DFT results

FeMg$_{6}$O$_{8}$ (Fm-3m) by HSE06 → high-frequency dielectric constant 3.42, refractive index 1.85, optical anisotropy Δn 0.000, electronic zero-frequency reflectivity R(0) 0.089, electronic polarisability 15.5 Å³ per formula unit
Cu4SnP10 (R3m) by r²SCAN (remark: signs depend on the cell's orientation) → 13 component of the linear electro-optic tensor r -2.00 pm/V, 22 component of the linear electro-optic tensor r -1.57 pm/V, 51 component of the linear electro-optic tensor r -1.39 pm/V, 33 component of the linear electro-optic tensor r -0.82 pm/V